| compound | space group | case | method | remark | pair interaction energy E_int (negative values indicate attraction) [eV] |
|---|---|---|---|---|---|
| Ge₆Si₉Sb | P1 | intermediate pair configuration | TM | doubtful: it includes the strain energy of another functional's geometry | 0.319 |
| Co₈Al₇W | I4/mmm | close dopant pair | EAM (force field) | - | -0.329 |
| Co₇Al₁₁Ge | P1 | intermediate pair configuration | vdW-DF2 | doubtful: it includes the strain energy of another functional's geometry | 0.099 |
| Sr₄Zn₃SF₁₃ | P6̄2m | intermediate pair configuration | DFT (r2SCAN) | doubtful: the cell's symmetry or starting geometry may have kept it from a lower structure | 0.397 |
| Ga₂Al₅SiP₂Sb₆ | P1 | distant pair | DFT (PBEsol) | doubtful: the reference from which the result counts may be unsound | -0.089 |
| Pd₈TaIn₇ | I4mm | close dopant pair | PET-MAD-S 1.6 (machine-learned potential) | - | 0.108 |
| Sr2Ca2La4In7Sn | R-3m | far pair | optB88-vdW | doubtful: it includes the strain energy of another functional's geometry | -0.038 |
| Ag₄In₂B₂PSe₇ | P1 | intermediate pair configuration | PET-OMAD-S (machine-learned potential) | - | 0.113 |